Computed values

GGA-PBEsol gives InGa₂AlSb₄ (R3m, No. 160) an E_form of -0.1 eV/atom.
DFT-LDA predicts that K₂LiOCl (P4/mmm, No. 123) has an E_form of -1.8 eV/atom.
PET-OMAD-S (machine-learned potential) gives MgCdSi₂SbAs₃ (P1, No. 1) an E_form of -0.1 eV/atom.
r2SCAN+SOC predicts that InHfF₅ (Imm2, No. 44) has an E_form of -3.4 eV/atom.
OFR2 predicts that ScAu₅ (P6̄2m, No. 189) has an E_form of -0.4 eV/atom.
r²SCAN predicts that Ag₂CdSnSe₃S (Pm, No. 6) has an E_form of -0.4 eV/atom.
r²SCAN predicts that MgCu₂SiSe₄ (I4̄2m, No. 121) has an E_form of -0.6 eV/atom.
r2SCAN+SOC predicts that ZrCu₂Al (P6₃/mmc, No. 194) has an E_form of -0.4 eV/atom.
SG4 gives Pd₂AlGaTe₈ (P1̄, No. 2) an E_form of -0.3 eV/atom.
DFT-LDA predicts that LaCuGa (C2/m, No. 12) (remark: doubtful: it includes the strain energy of another functional's geometry) has an E_form of -0.4 eV/atom.
r2SCAN+SOC gives MgPt₂Si₂ (C2/m, No. 12) an E_form of -0.7 eV/atom.
DFT-LDA gives CaMgIn₄O₈ (Pm, No. 6) (remark: doubtful: it includes the strain energy of another functional's geometry) an E_form of -2.1 eV/atom.
r2SCAN+SOC gives LiCu₂AsS₄ (I4̄2m, No. 121) an E_form of -0.5 eV/atom.
MACE-MPA-0 (machine-learned potential) predicts that Hf₄Cr (I4/m, No. 87) has an E_form of 0.1 eV/atom.
HSE gives TaTi₂W₃C₃ (P3m1, No. 156) (remark: doubtful: it includes the strain energy of another functional's geometry) an E_form of -0.5 eV/atom.
AM05+SOC gives IrGa₂ (Fm3̄m, No. 225) an E_form of -0.3 eV/atom.